{"compound": "pyridine adsorbed on 4H-SiC(0001), with one OH on each top Si atom", "system": "coverage 1.02 per nm², intact", "method": "r2SCAN+rVV10", "remark": "an idealized termination", "sum of the net atomic Bader charges over the adsorbate [e]": 0.06, "shift in the local vacuum level above the surface upon adsorption [eV]": -0.69}
{"compound": "SrF2(111)", "system": "reaction Sr* + 2 F* → Sr vacancy + SrF2(g) at a top Sr atom (originally bonded to 7 F), 1.29 nm² cell", "method": "RPBE//r2SCAN+rVV10", "remark": "not checked against measurements", "E_des of the etch product [eV]": 5.05}
{"compound": "Si dangling bond bonded to two O atoms and one Si atom near the interface between SiO2 and Si(001) in model 2", "system": "0.9 Å into the amorphous SiO2 from interface 1, total charge 0, reaction: Si-H + HF → Si-F + H2", "method": "RPBE", "remark": "one path at one site in one model; the reactants have a lower arrangement; not checked against measurements", "activation barrier in the forward direction [eV]": 1.26, "energy change of the reaction (products minus reactants) [eV]": -1.38}
{"compound": "gas-phase dissociation Ga(iPr)2⁺ → Ga(iPr)⁺ + iPr", "method": "ωB97M-V//ωB97X-D3(BJ)", "remark": "not checked against measurements", "D(0 K) [eV]": 2.41}
{"compound": "V3PN", "space_group": "Cmcm", "method": "HSE", "remark": "not checked against measurements; this method has a lower state, which isn't used", "ballistic-limit conductance per cross-sectional area, current crossing the (111) plane [×10¹⁵ S/m²]": 0.604, "direction-averaged specific Sharvin conductance [×10¹⁵ S/m²]": 0.531}
{"compound": "AlN (amorphous)", "system": "reaction Al-N + HF → Al-F + H-N of one molecule with one Al-N bond, at one 1.99 Å bond picked as typical, with the attacked Al bonded to 4 N, and the leaving N to 4 Al at angles of 102°, 103° and 126° to the bond, before the molecule comes", "method": "r2SCAN+rVV10", "remark": "a learned potential made the glass", "partial charge of the attacked aluminum from Bader analysis [e]": 2.41, "q_Bader(leaving N) [e]": -2.39}
{"compound": "reaction Ni(iPr-amd)2* → Ni(CH3CH(CH3)NC(CH2)NCH(CH3)CH3)(iPr-amd)* + H* on Ni/Si-terminated NiSi(111)", "system": "iPr-amd: N,N'-diisopropylacetamidinate", "method": "r2SCAN+rVV10//rev-vdW-DF2", "remark": "this method puts whole depositions too far uphill", "reaction energy with each species adsorbed separately [eV]": -1.45}
{"compound": "FSG dielectric (SiOF) with [F] = 7 at.% (Si36F8O68)", "system": "reaction Si-O + HF → Si-F + H-O of one molecule with one Si-O bond, lowest found in a search over such bonds", "method": "r2SCAN on r2SCAN+rVV10 geometries", "remark": "the same calculation in r2SCAN+rVV10 missed its lab check on reaction energies; the glass is a bond-switching model", "overall reaction energy from the free gas molecule and guest-free glass to the product (negative if downhill) [eV]": -0.57}